First-principles data

Compound  Symmetry  System  measured  Theory  Result
SrPbTi2SnO8  Cm  on the lattice of SrCaTi2SnO8  -  r2SCAN  min. optical phonon freq. at Γ (imag. as negative) 59.83 cm-1
hexagonal YSi2  -  +0.8% uniaxial strain along [0001]  -  HSE06  min. optical phonon freq. at Γ (imag. as negative) 108.7 cm-1
AgCu2SbTe4  I-42m  -  -  SevenNet-l3i5 (machine-learned potential)  min. optical phonon freq. at Γ (imag. as negative) 29.58 cm-1
ordered In0.5Ga0.5S0.75Se0.25  Cm  -  -  r2SCAN+rVV10  min. optical phonon freq. at Γ (imag. as negative) 53.73 cm-1
Zr2Sn  P6_3/mmc  -  -  HSE06  min. optical phonon freq. at Γ (imag. as negative) 86.50 cm-1
BaO  P6_3mc  -  BaO (rock-salt, Fm-3m): refractive index = 1.98 (at 589 nm); BaO (rocksalt, Fm-3m): electronic permittivity = 3.83  r2SCAN  min. optical phonon freq. at Γ (imag. as negative) 42.21 cm-1; ⟨ε∞⟩ 3.626; static refractive index n(0) averaged over directions 1.904; signed birefringence (nε − nω) 0.029
Cu2HgSnSe2Te2  Fmm2  +0.5% uniaxial strain along [010]  -  SevenNet-0 (machine-learned potential)  min. optical phonon freq. at Γ (imag. as negative) 30.19 cm-1
ZrTiTa2Si2  P4mm  -  -  PET-MAD-S 1.6 (machine-learned potential)  min. optical phonon freq. at Γ (imag. as negative) 126.5 cm-1
TaNbGe  Fmmm  +1% uniaxial strain along [001]  -  r2SCAN  min. optical phonon freq. at Γ (imag. as negative) 77.79 cm-1
BeHgGeS4  I-4  -  -  PBEsol  min. optical phonon freq. at Γ (imag. as negative) 61.65 cm-1; ⟨ε∞⟩ 7.453; static refractive index n(0) averaged over directions 2.730
Ag2ZnSnS4  I-42m  -0.5% biaxial strain in the (110) plane  -  PBEsol  min. optical phonon freq. at Γ (imag. as negative) 43.20 cm-1
B19 TiAu  Pmma  -1% biaxial strain in the (100) plane  -  PBEsol  min. optical phonon freq. at Γ (imag. as negative) 78.41 cm-1
V4AgAlC2  P-6m2  -  -  PBEsol  min. optical phonon freq. at Γ (imag. as negative) 86.50 cm-1; phonon-limited basal-plane resistivity at room temperature 18.45 μΩ-cm; phonon-induced electrical resistivity in the c direction at room temperature 59.68 μΩ-cm; e-ph coupling constant 0.229; electron mean free path λ (300 K) 7.443 nm
SiC  Cmmm  +0.8% biaxial strain in the (001) plane  -  r2SCAN+D3(BJ)  min. optical phonon freq. at Γ (imag. as negative) 258.7 cm-1
MgCd2S2Se  Imm2  at 1 GPa  -  PET-MAD-S 1.6+D3(BJ) (machine-learned potential)  min. optical phonon freq. at Γ (imag. as negative) 45.83 cm-1
Cd3HgSTe3  P3m1  -1.5% uniaxial strain along [11-20], other dimensions held  -  SOGGA11  min. optical phonon freq. at Γ (imag. as negative) 21.56 cm-1
BaSbAsO6  P312  at 8 GPa  -  PBEsol  min. optical phonon freq. at Γ (imag. as negative) 114.8 cm-1
HfZr3C  Pm-3m  -  -  PBEsol  min. optical phonon freq. at Γ (imag. as negative) 134.1 cm-1
C4O6  P2_1/c  at 8 GPa  -  r2SCAN+D3(BJ)  min. optical phonon freq. at Γ (imag. as negative) 37.81 cm-1
CdZnS2  R3m  -  -  Stillinger-Weber (force field)  min. optical phonon freq. at Γ (imag. as negative) 64.53 cm-1
TlIrTe2  P-3m1  -  -  SevenNet-0 (machine-learned potential)  min. optical phonon freq. at Γ (imag. as negative) 12.35 cm-1
Ni2CuAl3  P-3m1  -  -  HSE06  min. optical phonon freq. at Γ (imag. as negative) 119.8 cm-1
Cs2TlCl3  Immm  -1.5% biaxial strain in the (001) plane  -  PET-OMAD-S+D3(BJ) (machine-learned potential)  min. optical phonon freq. at Γ (imag. as negative) -28.77 cm-1
CdBeZn2S4  P3m1  +6.75% shear strain between [1-100] and [0001]  -  PBEsol  min. optical phonon freq. at Γ (imag. as negative) 41.73 cm-1; ⟨ε∞⟩ 6.000; static refractive index n(0) averaged over directions 2.450